Simulation summary

NbNi₆Al (P4/mmm, No. 123) by r2SCAN -> shear modulus μ 109 GPa, Young modulus 280 GPa
Pd₄P₅S₃ (P2₁, No. 4) by r2SCAN -> shear modulus μ 44 GPa, Young modulus 114 GPa
Ba₂Nb₂O₅N (I4/mmm, No. 139) by r2SCAN -> shear modulus μ 112 GPa, Young modulus 281 GPa
MoRuB₈ (Pmma, No. 51) by r2SCAN -> shear modulus μ 217 GPa, Young modulus 521 GPa
dithallium trisulfide (R-3m, No. 166) by r²SCAN+rVV10 -> shear modulus μ 17 GPa, Young modulus 45 GPa
Ta₄₈CrSi₁₅ (P1, No. 1) by r2SCAN -> shear modulus μ 88 GPa, Young modulus 232 GPa
BiCdSbO₆ (P312, No. 149) by r²SCAN+rVV10 -> shear modulus μ 48 GPa, Young modulus 128 GPa
Hg5Cd5Te2S8 (I-4) by r²SCAN+rVV10 -> shear modulus μ 15 GPa, Young modulus 40 GPa
Sc₂Ti₆N₇ (Fm-3m, No. 225) by PBEsol -> shear modulus μ 170 GPa, Young modulus 414 GPa
MgBeAl₂Si₂N₆ (P1, No. 1) by r2SCAN -> shear modulus μ 132 GPa, Young modulus 326 GPa
Ni2AlB2 (Cmmm) by r2SCAN -> shear modulus μ 100 GPa, Young modulus 258 GPa
Li₃Cu(C₆H₄O₃N)₄·4H₂O (P1, No. 1) by r²SCAN+D4 -> shear modulus μ 8 GPa, Young modulus 21 GPa
Pt3InSn5 (C2/c) by r2SCAN -> shear modulus μ 34 GPa, Young modulus 93 GPa
CaFe₃O(PO₄)₃ (P2₁/m, No. 11) by r²SCAN+U -> shear modulus μ 49 GPa, Young modulus 126 GPa
Sc₁₂V₈C₁₉ (R-3m, No. 166) by r2SCAN -> shear modulus μ 136 GPa, Young modulus 329 GPa
Co2FeTl (Cmcm) by r2SCAN -> shear modulus μ 46 GPa, Young modulus 122 GPa
Ca10Ti9H4O26 (Pm) by r2SCAN -> shear modulus μ 70 GPa, Young modulus 179 GPa
CsAlWSi2N5 (P3m1) by r²SCAN+rVV10 -> shear modulus μ 20 GPa, Young modulus 50 GPa
In₃Se₄S (R-3m, No. 166) by r²SCAN+rVV10 -> shear modulus μ 10 GPa, Young modulus 27 GPa
ZrTa₂Si₂C₂ (R-3m, No. 166) by r2SCAN -> shear modulus μ 120 GPa, Young modulus 300 GPa
zinc dioxide (Pnnm, No. 58) by r2SCAN -> shear modulus μ 66 GPa, Young modulus 175 GPa
Sr₄AgTa₃O₁₂ (P2₁/c, No. 14) by r2SCAN -> shear modulus μ 62 GPa, Young modulus 163 GPa
TlAgCd₂Se₄ (Pmn2₁, No. 31) by r²SCAN+rVV10 -> shear modulus μ 12 GPa, Young modulus 34 GPa
Mn₂Al₃Si (C2, No. 5), ISPIN = 1 by r2SCAN -> shear modulus μ 95.8 GPa, Young modulus 242 GPa